Compound & Functional & Remark & Thermodynamic energy threshold E_thr at 0 K [eV] \\
\hline
gas-phase ion-pair formation e⁻ + GeH2(SMe2) → GeH2⁻ + Me2S⁺ + e⁻ & ωB97M-V//ωB97X-D3(BJ) & not checked against measurements & 8.49 \\